DFT results

r²SCAN predicts that the ScTeSe (010) surface (Cmcm, no. 63) (7.2 Å film) has a theoretical E_g of 0.00 eV.

HISS gives the Hf6ZnSn2 (10-10) surface (P-62m, no. 189) (19.8 Å film) a density of electronic states g(E) within roughly 0.2 eV on either side of the Fermi level of 0.617 states/eV per atom.

rVV10 gives a 2D slab of ordered BiSbS1.5Te1.5 (P2/m, no. 10) (1 layer) a conduction band minimum below the vacuum level of 5.12 eV.

MACE-MPA-0 (machine-learned potential) predicts that a neutral Mo vacancy in Zr3Nb2MoN6 (P-6m2) (48-atom cell, from the pure elements) has a defect formation energy of 0.58 eV.